DFT results

Q: What does r²SCAN give for a Zn atom (bonded to 4 O; to 5 O without the defect; 1.87 Å from the defect) at an O vacancy (charge 0; the missing O was bonded to 2 In, 1 Ga and 1 Zn; nearest metals In at 1.7 Å, Zn at 1.9 Å, In at 2.5 Å, Ga at 2.6 Å and Zn at 3.5 Å) in amorphous mixed oxide of indium, gallium and zinc in the atomic proportions 4:2:3 (remark: such values missed their lab check; a learned potential made the glass; it may ionize in a larger cell)?
A: The quadrupole coupling C_Q of ⁶⁷Zn is -8.7 MHz and the field-gradient asymmetry η is 0.23.

Task: estimate the ωB97M-V//ωB97X-D3(BJ) result for the gas-phase electron-impact dissociative ionization e + IrClBr3 → IrClBr2⁺ + Br + 2e (remark: not checked against measurements; a ground state's spin is unsure).
Answer: thermochemical threshold energy at 0 K 11.05 eV

Task: estimate the B2GP-PLYP-D3(BJ)//ωB97X-D3(BJ) result for gaseous MgCp2 (name: bis(cyclopentadienyl)magnesium) (remark: not checked against measurements; the ion is at best metastable).
Answer: adiabatic electron affinity -0.33 eV and anion vertical detachment energy 1.07 eV

Q: What does transition-state theory on rev-vdW-DF2//r2SCAN+rVV10 give for bis(cyclopentadienyl)dihydridomolybdenum adsorbed on bare W(110) slab (1.13 nm² cell) (remark: this method missed its lab check on desorption; the adsorbed molecule has a nearly broken bond)?
A: The Arrhenius activation energy of molecular desorption (250 °C) is 4.92 eV, the log10 of the rate constant of molecular desorption in s⁻¹ (150 °C) is -40.1, the log10 of the rate constant of molecular desorption in s⁻¹ (250 °C) is -28.9, the log10 of the rate constant of molecular desorption in s⁻¹ (350 °C) is -21.3 and the log10 of the rate constant of molecular desorption in s⁻¹ (450 °C) is -15.9.

Task: estimate the LAK on r2SCAN geometries result for an O atom (bonded to 1 In, 1 Ga and 2 Zn; to 1 In, 1 Ga and 1 Zn without the defect; 2.77 Å from the defect) at interstitial H (charge -1; as a hydroxyl; nearest metals Zn at 2.3 Å, Ga at 2.5 Å, In at 2.7 Å, In at 2.7 Å and In at 2.7 Å) in amorphous In-Ga-Zn oxide (In:Ga:Zn = 3:2:1) (remark: such values missed their lab check; a learned potential made the glass; it may ionize in a larger cell; metals trap two of the electrons, and in HSE06 such forms are almost never as stable as charge +1; includes a lasting rearrangement of the glass).
Answer: quadrupole coupling C_Q of ¹⁷O 2.79 MHz

Task: estimate the ωB97M-V//ωB97X-D3(BJ) result for gas-phase fragmentation of the FeO(OH)⁻ anion to FeO⁻ and neutral OH (remark: not checked against measurements; unsure, as CCSD(T) disagrees; spin-contaminated).
Answer: dissociation energy at 0 K 4.40 eV

Q: What does HSE06 on r2SCAN+rVV10 geometries give for monolayer SnTe in the SnS structure (at +4% biaxial strain, uniform polarization reversal at fixed lattice) (remark: not checked against measurements; not at this method's own saddle)?
A: The switching barrier is 36.31 meV per 4-atom cell.

Task: estimate the rev-vdW-DF2//r2SCAN+rVV10 result for the reaction Y(acac)3* → Y vacancy + Y(acac)3(g) at a top Y atom (originally bonded to 3 O and 3 F) on fluorinated bixbyite Y2O3(111), with 3.1 F per nm² (1.94 nm² cell) (remark: not checked against measurements; a state may be metastable).
Answer: desorption energy of the etch product 5.37 eV